DFT results

Crystal & Space group & Method & r2SCAN electron-phonon coupling constant λ at a doping of 0.05 holes per atom & r2SCAN logarithmically averaged phonon energy ħω_log at a doping of 0.05 holes per atom [meV] & Anisotropic T$_c$ at a doping of 0.05 holes per atom (r2SCAN) [K] & r2SCAN superconducting transition temperature at a doping of 0.05 holes per atom [K] & experiment \\
\hline
Ag$_2$CdSiTe$_4$ & I$\bar{4}$2m, No. 121 & r²SCAN & 0.303 & 7.1 & 0.0 & 0.0 & - \\
Al$_4$As$_4$SeZn & R3m, No. 160 & r²SCAN & 0.324 & 19.3 & 0.2 & 0.2 & - \\
Sc$_2$SnTe$_4$ & C2/m, No. 12 & r²SCAN & 0.222 & 9.9 & 0.0 & 0.0 & - \\
AsLaP & P2$_1$/c, No. 14 & r²SCAN & 0.552 & 14.8 & 2.8 & 2.7 & - \\
AgCuHgSnTe4 & I-4 & r²SCAN & 0.144 & 5.9 & 0.0 & 0.0 & - \\
Li2ZnSnS4 & Pc & r²SCAN & 0.303 & 11.2 & 0.0 & 0.0 & - \\
α-SnS & Pnma & r²SCAN & 0.459 & 12.3 & 1.3 & 1.0 & - \\
Ac$_2$Ca$_3$Si$_4$ & P2$_1$/c, No. 14 & r²SCAN & 0.36 & 16.0 & 0.4 & 0.3 & - \\
Tb(SH)S & P21/m & r²SCAN & 0.31 & 13.9 & 0.1 & 0.0 & - \\
OsSbS & P21/c & r²SCAN & 0.509 & 21.9 & 3.5 & 3.0 & - \\
InScTe$_3$ & Cmc2$_1$, No. 36 & r²SCAN & 0.207 & 7.2 & 0.0 & 0.0 & - \\
Mg$_2$Sb$_3$Sr$_2$ & C2/m, No. 12 & r²SCAN & 0.16 & 10.2 & 0.0 & 0.0 & - \\
NaPrTe$_2$ & Fd$\bar{3}$m, No. 227 & r²SCAN & 0.17 & 9.2 & 0.0 & 0.0 & - \\
Ag$_2$S$_3$ & Fdd2, No. 43 & r²SCAN & 0.461 & 6.9 & 0.5 & 0.5 & - \\
Hg$_4$MgS$_5$ & I$\bar{4}$m2, No. 119 & r²SCAN & 0.154 & 6.5 & 0.0 & 0.0 & - \\
MgP$_2$Sn & I$\bar{4}$2d, No. 122 & r²SCAN & 0.273 & 15.2 & 0.0 & 0.0 & - \\
zinc-blende GeSi & - & r²SCAN & 0.253 & 27.0 & 0.0 & 0.0 & - \\
Cu$_2$HgS$_2$SnTe$_2$ & C2, No. 5 & r²SCAN & 0.20 & 9.5 & 0.0 & 0.0 & - \\
tin telluride & Pnma, No. 62 & r²SCAN & 0.54 & 6.6 & 1.1 & 1.1 & SnTe (Fm-3m): superconducting temperature = 0.21 K (2e+21 carriers per cm³) \\
InSe2 & C2/m & r²SCAN & 0.264 & 8.5 & 0.0 & 0.0 & - \\
As$_2$K$_2$Pd & Cmcm, No. 63 & r²SCAN & 0.40 & 6.6 & 0.5 & 0.3 & - \\
CsNdTe$_3$Zn & Cmcm, No. 63 & r²SCAN & 0.201 & 6.3 & 0.0 & 0.0 & - \\
Be$_4$CdTe$_5$ & I$\bar{4}$m2, No. 119 & r²SCAN & 0.184 & 13.6 & 0.0 & 0.0 & - \\
Ca5As4P4 & C2/m & r²SCAN & 0.551 & 18.5 & 3.7 & 3.3 & - \\